First-principles data

## CrPtNi₃ (C2/m, #12)
r²SCAN+rVV10 results
remark: doubtful: a missing or small moment may come from starting with too little spin, or none
formation enthalpy: 0.03 eV per atom

## Pd₃Bi₃Sb (R3̄, #148), gold at the bismuth position, 1 in every 12 substituted
DFT (PBEsol) results
substitution energy E_sub: 0.42 eV

## Rh2O3(II)-type alumina, nickel at the aluminum position, 1 in every 16 substituted
mBEEF results
net spin magnetisation per cell: 1 μ_B
highest spin moment of any atom: 0.828 μ_B

## Al3Ga2P5 (Imm2)
DFT (PBEsol) results
Debye temperature (elastic): 482.1 K

## Ba₂Ta₂O₇ (Cmcm, #63), potassium at the barium position (12-fold site), 1 in every 8 substituted
HISS results
computed width of the largest electronic gap close to E_F: 4.905 eV
computed E_LUMO − E_HOMO: 0.000 eV
net spin magnetisation per cell: 1 μ_B
highest spin moment of any atom: 0.092 μ_B

## Ti₄AgAl₅ (P4/mmm, #123)
vdW-DF3-opt1 results
remark: doubtful: it includes the strain energy of another functional's geometry
formation enthalpy: -0.36 eV per atom

## Sr₃Sn₂O₇ (Cmcm, #63), germanium at the oxygen position (site 1 of 4), 1 in every 14 substituted
HISS results
remark: doubtful
computed width of the largest electronic gap close to E_F: 1.119 eV

## KRuPb₂O₆(010) surface (P2₁/c, #14), 12.5 Å thick layer
MACE-MPA-0 (machine-learned potential) results
remark: doubtful
γ_surf: 0.30 J/m2

## Mg2Mo3O8 (P63mc), In substituting for Mo, 1 in 6
r2SCAN meta-GGA results
remark: doubtful: the reference from which the result counts may be unsound
substitution energy E_sub: 2.61 eV

## CrW5Pt2 (P-4m2)
SevenNet-0 (machine-learned potential) results
formation enthalpy: -0.13 eV per atom

## Rh₃Co₄ (R3m, #160)
DFT (PBEsol) results
mean atomic volume: 12.0 A^3/atom

## Y₂Au₃Ga₄Al (C222, #21), zinc at the gallium position (site 3 of 3), 1 in every 12 substituted
DFT (PBEsol) results
lattice parameter a: 5.759 angstrom
lattice constant b: 5.776 angstrom
c: 11.32 angstrom
⟨d_NN⟩ (dopant site, 5-fold coordination): 2.549 angstrom
ΔV/V (per-atom volumes): -0.176 %